Calculated properties

A surface W atom (bonded to 10 W, and to C of the adsorbate; 0.1 Å above the adsorbate-free surface's top heavy atom; one of 4 alike) beside reacted tricarbonyl(1,3-cyclohexadiene)ruthenium (split into C8H8O2Ru (on W) and CO (on W)) on bare (110)-oriented tungsten surface (adsorbate coverage of 0.88 per nm²) was studied in RPBE ΔSCF on r2SCAN+rVV10 geometries (remark: its lab check passed, but had no case like this; other products may be lower), where its core-level W 4f7/2 binding energy (from the Fermi level, calibrated to one measured line) equals 31.19 eV and its core-level W 4f7/2 binding-energy shift (relative to the substrate's own line) equals -0.20 eV.
Within LAK ΔSCF on r2SCAN geometries, a W atom (bonded to 1 O at 2.18 Å and 8 W at 2.66 to 3.21 Å; in the electrode's outer plane) in a stack of W(110)/a-HfO<sub>2</sub>/W(110) (remark: atoms' shifts narrowly missed their lab check; one small model of the interface; the stack has a lower, rebuilt form) is found to have a core-level W 4f7/2 binding energy (from the Fermi level, calibrated to one measured line) of 31.37 eV and a core-level W 4f binding-energy shift (relative to the mean line inside the electrode) of 0.21 eV.